Calculated properties

transition-state theory on r²SCAN+rVV10 predicts that the reaction [C6H4N3]* + Mo(CO)6 → [C6H4N3]Mo(CO)5* + CO at a full inhibitor layer of benzotriazole (bound by benzotriazole + OH* → C6H4N3* + H2O; 2.1 per nm²), less one molecule per cell, on non-crystalline SiO<sub>2</sub> with 4.1 surface OH groups per square nanometer (cell footprint 1.45 nm², gas pressure set to 10 Pa) (remark: not checked against measurements; from a constrained structure, not a true saddle; one patch of a glass that a learned potential made; the reference layer relaxed to a lower form; the slab has a lower form; with estimated vibrations) has a log10(A / s⁻¹) for the reaction from the adsorbed state at 250 °C of 12.9 and a base-10 logarithm of the unimolecular rate constant from the adsorbed state in s⁻¹ at 250 °C of -1.1.

transition-state theory on r²SCAN+rVV10 predicts that the reaction [S]* + Ru(EtCp)2 → EtCp* + [S]Ru(EtCp) (Ru(EtCp)2 = bis(ethylcyclopentadienyl)ruthenium) at a full inhibitor layer of benzenethiol (bound by PhSH → C6H5* + S* + ½ H2; 1.9 per nm²) on bare Ru(0001) surface (cell footprint 1.57 nm², gas pressure set to 10 Pa) (remark: not checked against measurements; from a constrained structure, not a true saddle; with estimated vibrations) has a log10(A / s⁻¹) for the reaction from the adsorbed state at 250 °C of 12.8 and a base-10 logarithm of the unimolecular rate constant from the adsorbed state in s⁻¹ at 250 °C of -11.4.